Simulation summary

r²SCAN+rVV10 gives one Co atom on free-standing pristine graphene, at 4% biaxial tension (where it lands) (remark: this method missed its lab check) a distance from the sheet's mid-plane of 1.45 Å.
rev-vdW-DF2 gives the Ta_Mo defect in freestanding single-layer 2H-MoS<sub>2</sub> at +4% biaxial strain (remark: a lower bound, as the guest's own compounds aren't counted; not checked against measurements) a formation energy when neutral (Mo-rich, with Ta from bcc Ta) of -0.81 eV and a formation energy when neutral (S-rich, with Ta from bcc Ta) of -3.35 eV.
rev-vdW-DF2 predicts that MoO<sub>2</sub>* dissociation to MoO* + O* over Si-precovered, Si-terminated tetragonal MoSi<sub>2</sub>(112) (16.9 adatoms/nm²) (1.24 nm² cell) (remark: this method puts whole depositions too far uphill; the surface itself rearranges; the layer rearranges into a lower form than its reference; the layer has a lower arrangement that the search missed) has a reaction energy (each species adsorbed separately) of -0.03 eV.
PBEsol on r²SCAN+rVV10 geometries predicts that a freestanding (110)-oriented tetragonal ZrO<sub>2</sub> (P42/nmc) thin film with a thickness of 6 cation layers (indexed on a 3.6 × 3.6 × 5.2 Å cell, with 2 H2O taken up on each face per 26 Å² cell) (remark: not checked against measurements; sensitive to the arrangement of H) has a magnitude of the difference between its faces' vacuum levels of 0.01 eV.
r²SCAN predicts that Rh (Fm-3m) (in tension along [210], other stresses relaxed) has a volume change (at 1% tensile strain) of 0.5 %, a volume change (at 2.5% tensile strain) of 1.2 %, a volume change (at 5% tensile strain) of 2.3 %, a volume change (at 7.5% tensile strain) of 3.4 %, a volume change (at 8.8% tensile strain) of 3.8 % and a volume change (at 10% tensile strain) of 4.1 %.
rev-vdW-DF2 gives an adlayer of C2H5 on Al/Sc-terminated Al3Sc(111) (1.16 nm² cell) a work function (5.2 per nm²) of 3.27 eV, a mean Bader charge per adsorbate (5.2 per nm²) of -0.75 e, a work function (6.0 per nm²) of 3.36 eV, a mean Bader charge per adsorbate (6.0 per nm²) of -0.74 e, a work function (6.9 per nm²) of 3.41 eV and a mean Bader charge per adsorbate (6.9 per nm²) of -0.74 e.
optB88-vdW//r²SCAN+rVV10 predicts that the reaction [C4H9S]* + HfI4 → I* + [C4H9S]HfI3 at a full inhibitor layer of butanethiol (bound by BuSH + OH* → C4H9S* + H2O; 3.3 per nm²) on a-HfO<sub>2</sub> slab with 6.7 surface OH per nm² (1.19 nm² cell) (remark: not checked against measurements; in the adsorbed product the ligand only bridges to the surface; one patch of a glass that a learned potential made) has a reaction energy (from the separated reactants to the adsorbed products) of -0.98 eV.
B2GP-PLYP-D3(BJ)//ωB97X-D3(BJ) predicts that H⁻ formation from gaseous RuO<sub>2</sub>H<sub>2</sub> by electron-induced ion-pair dissociation, leaving a rearranged RuO<sub>2</sub>H⁺ fragment (remark: not checked against measurements) has a thermochemical threshold energy at 0 K of 11.79 eV.
harmonic transition-state theory on optB88-vdW//rev-vdW-DF2 gives Ru–CF<sub>3</sub>C(O)CC(CF<sub>3</sub>)O bond cleavage in adsorbed Ru(CF<sub>3</sub>C(O)CC(CF<sub>3</sub>)O) on Ru(0001), with both fragments staying adsorbed (remark: the same calculation in rev-vdW-DF2 missed its lab check on barriers; the saddle has no imaginary mode on a rigid slab) a log10 of the forward rate constant in s⁻¹ (200 °C) of 7.3, a log10 of the forward rate constant in s⁻¹ (300 °C) of 8.3, a log10 of the forward rate constant in s⁻¹ (400 °C) of 9.1 and a log10 of the backward rate constant in s⁻¹ (300 °C, per site at unit coverages) of 8.7.
B2GP-PLYP-D3(BJ)//ωB97X-D3(BJ) gives the gas-phase dissociative electron attachment e⁻ + FeCp(SiH3)(CO) → Fe(SiH3)(CO)⁻ + Cp (remark: not checked against measurements; the double hybrid and the other functionals disagree; spin-contaminated) a thermochemical threshold energy at 0 K of 2.75 eV.
PBEsol ΔSCF on HSE06 geometries gives a Si atom (bonded to 3 Si at 2.39 to 2.44 Å; 0.0 Å from the defect's centre; 0.2 Å into the Si from the Si/SiO2 interface at the channel's upper face) at a Si dangling bond (backed by three Si) (charge -1; 0.2 Å into the Si from the Si/SiO2 interface at the channel's upper face) in a stack of HfO<sub>2</sub> on SiO<sub>2</sub>/Si(001) (remark: atoms' shifts narrowly missed their lab check; one small model of the interface; the frozen core made Si's shifts 12% too large in test molecules) a core-level Si 2p binding-energy shift (relative to the same atom without the defect) of -1.24 eV, an initial-state part of the Si 2p shift (relative to the same atom without the defect) of -0.99 eV and a final-state (screening) part of the Si 2p shift (relative to the same atom without the defect) of -0.25 eV.
r²SCAN+rVV10 gives initially clean Al(110) after adsorption of 6.7 F atoms per nm² (0.90 nm² cell) (remark: a rebuilt layer, which a real surface needn't reach; this method missed its lab check on level shifts) a work function of 5.11 eV and a change in work function from the unmodified surface of 0.93 eV.
DD-RSH-CAM predicts that interstitial Ta in YAG (Y3Al5O12) (Ia-3d) (remark: a lower state may be missing; spin-orbit coupling matters here, and is left out; less sure for a partly filled d or f shell; an unsure finite-size correction; the host's gap may be too wide; this method missed its lab check) has a transition level above valence band (+5/+4) of 4.10 eV and a transition level below conduction band (+5/+4) of 3.98 eV.
r²SCAN-D4//ωB97X-D3(BJ) predicts that gaseous SeH(SiMe3) (name: hydrido(trimethylsilyl)selenium) (remark: not checked against measurements; the ion is at best metastable) has an adiabatic electron affinity (the anion is in loosely held pieces) of -0.36 eV and an anion vertical detachment energy (the anion is in loosely held pieces) of 1.76 eV.
HSE06 (relaxed in HSE06) predicts that N_O in amorphous In-Ga oxide (In:Ga = 3:1) (at an O site originally bonded to Ga at 1.81 Å, Ga at 1.99 Å, In at 2.10 Å) (remark: a learned potential made the glass; not checked against measurements, and a related check on crystals missed; one site in one model; includes a lasting rearrangement of the glass) has a reaction energy of filling the O vacancy (negative if favourable) (from ½N2, charge 0 when empty and -1 when filled, Fermi level at the conduction band minimum) of 0.68 eV and a reaction energy of filling the O vacancy (negative if favourable) (from ½N2, charge +2 when empty and -1 when filled, Fermi level at the conduction band minimum) of 0.89 eV.
ωB97X-D3(BJ) predicts that gaseous VCl3(OEt)⁻ (triplet, anion of: trichloro(ethoxo)vanadium) has a V-Cl distance (center to ligand) of 2.273 Å, a V-O distance of 1.806 Å, a smallest Cl-V-Cl angle of 108 degrees, a largest Cl-V-Cl angle of 111 degrees, a smallest Cl-V-O angle of 106 degrees and a largest Cl-V-O angle of 113 degrees.
scalar-relativistic Hartree-Fock gives a pair of neutral Zn atoms in vacuum (lowest electronic state found, classical scattering by the repulsive part of the potential, by centre-of-mass energy) (remark: not checked against measurements) a momentum-transfer cross section (at 100 eV) of 3.63 Å², a momentum-transfer cross section (at 300 eV) of 2.28 Å², a momentum-transfer cross section (at 1000 eV) of 1.22 Å² and a momentum-transfer cross section (at 3000 eV) of 0.615 Å².
r²SCAN on r²SCAN+rVV10 geometries predicts that a surface Al atom (bonded to 5 O; 0.7 Å below the adsorbate-free surface's top heavy atom) beside intact adsorbed MgCp2 on bare α-Al2O3(0001) (coverage 0.73 per nm²) (remark: partly dissociated, with a bond stretched by over 18%) has a Bader charge of Al (ground state) of 2.48 e and a Bader charge of Al (with the core hole, counting its charge) of 2.91 e.
transition-state theory on ωB97M-V//r²SCAN+rVV10 predicts that the reaction O-H* + Hf(OtBu)4 → O-Hf(OtBu)3* + tBuOH (Hf(OtBu)4 = tetrakis(tert-butoxo)hafnium) at a full inhibitor layer of trimethoxy(propyl)silane (bound by Si(nPr)(OMe)3 + H* → SiC5H13O2* + CH4O; 2.8 per nm²) on amorphous SiO2 with 4.1 OH per nm² (1.45 nm² cell, gas at 10 Pa) (remark: not checked against measurements; from a constrained structure, not a true saddle; one patch of a glass that a learned potential made; the final products' energy is unknown; the slab has a lower form; with estimated vibrations) has a log10 of the net rate per site in s⁻¹, ignoring competing reactions (150 °C) of -47.5, a log10 of the net rate per site in s⁻¹, ignoring competing reactions (250 °C) of -40.0 and a log10 of the net rate per site in s⁻¹, ignoring competing reactions (350 °C) of -34.9.
transition-state theory on r²SCAN+rVV10 gives MoF6 adsorbed on a full inhibitor layer of acetic acid (bound by AcOH + NH2* → C2H3O2* + NH3; 4.3 per nm²) on amorphous Si<sub>3</sub>N<sub>4</sub> surface with 4.3 NH<sub>2</sub> nm⁻² and 4.3 NH nm⁻² (1.16 nm² cell) (remark: not checked against measurements; one patch of a glass that a learned potential made; the slab has a lower form; with estimated vibrations) a Arrhenius activation energy of molecular desorption (400 °C) of 0.45 eV, a log10 of the prefactor of molecular desorption in s⁻¹ (400 °C) of 15.3, a log10 of the rate constant of molecular desorption in s⁻¹ (250 °C) of 11.0, a log10 of the rate constant of molecular desorption in s⁻¹ (400 °C) of 12.0 and a log10 of the rate constant of molecular desorption in s⁻¹ (550 °C) of 12.6.
scalar-relativistic r²SCAN gives a pair of neutral Na and As atoms in vacuum (lowest electronic state found, positive if the As end is positive) a dipole moment (0.5 Å apart) of 0.76 D, a dipole moment (0.6 Å apart) of -1.27 D, a dipole moment (0.7 Å apart) of -4.10 D, a dipole moment (0.8 Å apart) of -4.33 D, a dipole moment (0.9 Å apart) of -4.61 D and a dipole moment (1 Å apart) of -4.86 D.
HISS predicts that O vacancy with 2 added H atoms near the amorphous HfO<sub>2</sub>/amorphous In<sub>2</sub>O<sub>3</sub> interface (0.6 Å into the amorphous In2O3 from interface 1) (remark: one site in one model; shallow levels aren't counted; the passivant doesn't stay bonded at the defect; includes a wider rearrangement of the stack) has a stable charge across the gap of amorphous In2O3 of 4 e.
HSE06-D3(BJ)//r²SCAN+rVV10 with a CCSD(T) cluster correction predicts that the reaction F* + H* → HF(g) (recombinative desorption) at two bonded surface atoms (Si-F and Ge-H) on otherwise H-passivated Si(110) surface (1.25 nm² cell) (remark: r2SCAN+rVV10 missed its lab check on barriers) has an activation barrier of 3.01 eV, a reverse barrier (from the adsorbed products) of 0.33 eV and an overall barrier (largest rise from any state to a later one, desorption included) of 3.01 eV.
LAK on r²SCAN geometries gives an O atom (bonded to 3 In; 2.55 Å from the defect) at interstitial H (charge -1; as H on metal; nearest metals In at 1.8 Å, In at 2.2 Å, In at 2.5 Å, In at 3.0 Å and In at 3.2 Å) in amorphous indium gallium oxide with an atomic In:Ga ratio of 2:1 (remark: such values missed their lab check; a learned potential made the glass; usually not the lowest form at this charge; includes a lasting rearrangement of the glass) a quadrupole coupling C_Q of ¹⁷O of -4.56 MHz.
r²SCAN ΔSCF predicts that an added O atom (bonded to 2 Ti at 1.87 to 1.90 Å and 1 Hf at 2.09 Å; 1.5 Å into the amorphous HfO2 from the electrode's outer plane) at interstitial O (1.5 Å into the amorphous HfO2 from the electrode's outer plane) in a stack of amorphous HfO2 between TiN(001) electrodes with 5.2 more O per nm² (remark: atoms' shifts narrowly missed their lab check; one small model of the interface; the stack has a lower, rebuilt form; includes a wider rearrangement of the stack; atoms move off their sites; the oxide's binding energies are probably too high) has a core-level O 1s binding energy (from the Fermi level, calibrated to one measured line) of 529.69 eV.
rev-vdW-DF2//r²SCAN+rVV10 gives the removal of one surface atom as AlF3(g) on RuAl(110) slab, initially bare, with F surface coverage of 8.0 atoms per square nanometre (1.00 nm² cell) (remark: not checked against measurements; a rebuilt layer, which a real surface needn't reach; an upper bound; r2SCAN+rVV10's magnetism here may be an artefact) a removal energy (at the easiest site found, with any ligands taken from the surface) of 3.76 eV.
harmonic transition-state theory on optB88-vdW//rev-vdW-DF2 predicts that SiN(CH<sub>3</sub>)<sub>2</sub>* dissociation to N(CH<sub>3</sub>)<sub>2</sub>* + Si* at the Si-terminated Mo<sub>5</sub>Si<sub>3</sub>(110) surface (remark: the same calculation in rev-vdW-DF2 missed its lab check on barriers) has a log10 of the forward rate constant in s⁻¹ (200 °C) of 0.4, a log10 of the forward rate constant in s⁻¹ (300 °C) of 2.3, a log10 of the forward rate constant in s⁻¹ (400 °C) of 3.7 and a log10 of the backward rate constant in s⁻¹ (300 °C, per site at unit coverages) of 4.4.
rev-vdW-DF2//r²SCAN+rVV10 predicts that PCl<sub>3</sub> on OH/H-terminated Si(100)-(2×1), one of each per dimer, with the OH groups all on one side of the dimer row (coverage 0.85 per nm², reacted: split into PCl2 (on Si) and Cl (on Si), 1 P-Cl bond opened) (remark: not checked against measurements; other products may be lower) has a reactive adsorption energy from the gas (negative if exothermic) of -1.05 eV.
PBEsol with a finer k-mesh on r²SCAN+rVV10 geometries predicts that the short-circuited VN/o-Hf<sub>0.5</sub>Zr<sub>0.5</sub>O<sub>2</sub>/VN heterostructure (polar Pca2_1 phase, N-terminated electrodes, all layers (111)-oriented) (6 cation planes thick, ordered alloy, rock-salt VN strained to fit the film, abrupt single-domain model, polarization counted from cubic fluorite) (remark: the same calculation in HSE06 missed its lab check; the electrode is strained by up to 6.9%; an electrode reconstructed) has an electron barrier (interface that the polarization points away from) of 1.40 eV, an electron barrier (interface that the polarization points toward) of 1.29 eV, a hole barrier (interface that the polarization points away from) of 2.60 eV and a hole barrier (interface that the polarization points toward) of 2.72 eV.
B2GP-PLYP-D3(BJ)//ωB97X-D3(BJ) predicts that the gas-phase dissociation TaF4(NCO) → TaF4 + NCO (remark: not checked against measurements) has a bond dissociation energy at 0 K of 4.79 eV.
r²SCAN-D4//ωB97X-D3(BJ) predicts that the reactant complex of the gas-phase ligand exchange WOCl4 + Al(N(CH3)2)3 → WO(N(CH3)2)Cl3 + Al(N(CH3)2)2Cl (singlet) (remark: not checked against measurements) has an enthalpy at 298 K relative to the separated reactants of -117.3 kJ/mol.
PBE0-D3(BJ)/SMD//B3LYP-D4 with no outer waters predicts that the aqueous conversion of [Ru(C2H3O2)(H2O)5]⁺ (octahedral, singlet, ligand bound by 1 carboxyl O) to [Ru(C2H3O2)(H2O)4]⁺ (octahedral, singlet, ligand bound by 2 carboxyl O) (balanced by liquid water; ligand, in any protonation state: acetate) (remark: not checked against measurements) has a standard Gibbs energy change at 25 °C of 15.2 kJ/mol.